## aqueous In-As scission with HCl as the etching species (InCl₂(H₂O)-AsH₂ cluster for InAs), extra explicit H2O: 3, etchant: 1 mol/L, preassociated, pathway: metal binds incoming ligand first
ωB97M-V/SMD//B3LYP-D4 results
remark: this method missed its lab check; the change with temperature is unreliable; the metal has fewer neighbors than in many solids, so may react far more easily than its film; the metal may hold too few waters; ωB97M-V's barriers on metals are below measured ones
Gibbs free energy barrier at 80 °C (largest rise from the reactants or any preceding minimum): 51.4 kJ mol⁻¹
lg(k/s⁻¹) per bond from Eyring theory at 80 °C and c(preassociated etchant) = 1 mol/L: 5.3

## bare amorphous HfO2, surface Hf atom (bonded to 5 O; 0.8 Å below the surface's top heavy atom)
HSE06 ΔSCF on r2SCAN+rVV10 geometries results
remark: its lab check passed, but had no case like this; one small patch, and a learned potential made the glass; its calibration, in a metal, may not carry over; less sure for a transition metal in a compound
Hf 4f7/2 core-electron binding energy (CEBE) relative to vacuum after calibration to a single measured line: 21.28 eV